First-principles data

r²SCAN run on titanium tungsten nitride TiW3N4 in Imm2, orthorhombic, (100) slab, slab thickness = 4.3 Å finished: average nearest-neighbor distance ⟨d_NN⟩ = 2.060 Å, slab thickness d between the centres of the outermost atoms = 2.721 Å, closest atom–atom distance = 2.028 Å
r²SCAN run on barium palladium sulfide BaPdS2, slab cut parallel to the (110) plane, thickness ≈ 11 Å, Pb substituted for the outermost Ba finished: computed E_g (direct) = 0.917 eV
HSE06 run on FeNiZn2 in P4/mmm, (110) surface, 3.7 Å film (remark: doubtful) finished: spin polarisation of the electronic states near the Fermi level = 28.74 %
r²SCAN run on Yb4Bi3 intermetallic in I-43d, cubic, neutral Yb(Bi), supercell size: 28 atoms finished: density of states N(E) averaged over approximately E_F ± 0.4 eV = 9.042 states/eV per atom